DFT results

Task: estimate the DFT (r2SCAN) result for ZnCuAgSiSe4 [I-4, No. 82].
Answer: electron effective mass m* 0.12 m₀

Q: What does DFT (r2SCAN) give for TaGaO4 [F-43m, No. 216]?
A: The electron effective mass m* is 0.74 m₀.

Task: estimate the r²SCAN+rVV10 result for HfCs2Cl4Br2 [I4/mmm, No. 139] (remark: doubtful).
Answer: electron effective mass m* 1.66 m₀

Task: estimate the DFT-LDA result for NbTaGa2Ba2O10 [P-1, No. 2].
Answer: electron effective mass m* 0.90 m₀